First-principles data

We ran r²SCAN on Pb2OF2 [#137] and found that its mean phonon frequency ⟨ω⟩ for Pb atoms is 86 cm^-1, its mean phonon frequency ⟨ω⟩ for O atoms is 361 cm^-1 and its mean phonon frequency ⟨ω⟩ for F atoms is 179 cm^-1.

We ran HSE06+SOC on electrons in TlPbI3 [Cmcm] and found that its maximum power factor divided by relaxation time at 300 K with a Seebeck coefficient magnitude of at least 100 μV/K is 2.4 ×10¹⁰ W/(m K² s), its maximum power factor divided by relaxation time at 600 K with a Seebeck coefficient magnitude of at least 100 μV/K is 6.4 ×10¹⁰ W/(m K² s) and its maximum power factor divided by relaxation time at 900 K with a Seebeck coefficient magnitude of at least 100 μV/K is 18 ×10¹⁰ W/(m K² s).